- amorphous InGaZnO4 with a low mass density of 5.24 g cm⁻³, O atom (bonded to 2 In and 1 Zn; 3.95 Å from the defect) at interstitial H (charge -1; as a hydroxyl; nearest metals In at 2.4 Å, In at 2.5 Å, Zn at 2.6 Å, Zn at 2.8 Å and Ga at 3.1 Å): LAK on r2SCAN geometries (remark: such values missed their lab check; a learned potential made the glass; metals trap two of the electrons, and in HSE06 such forms are almost never as stable as charge +1; includes a lasting rearrangement of the glass) quadrupole coupling C_Q of ¹⁷O 5.38 MHz